bare TiN(100) versus amorphous SiO2 with 4.1 OH per nm², initial uptake of HfCl4 after the inhibitor butanal (100 Pa; a full layer wherever it stays), precursor at 10 Pa by transition-state theory on rev-vdW-DF2//r2SCAN+rVV10 (no better than guessing on published processes) (remark: this method missed its lab check on sticking probabilities; first steps on ideal surfaces, not a film's selectivity; one patch of a glass that a learned potential made; the limits are for a further step that takes 1 s or no time; the slab has a lower form; this approach missed its lab check on selectivity; uptake on TiN(100) may be too high) => lower bound on log₁₀(r_TiN(100)/r_SiO2) at 150 °C -7.4, lower bound on log₁₀(r_TiN(100)/r_SiO2) at 250 °C -8.9, lower bound on log₁₀(r_TiN(100)/r_SiO2) at 350 °C -9.5, upper limit of log10 of the uptake rate on TiN(100) over that on SiO2 at 150 °C -4.1, upper limit of log10 of the uptake rate on TiN(100) over that on SiO2 at 250 °C -3.8, upper limit of log10 of the uptake rate on TiN(100) over that on SiO2 at 350 °C -3.4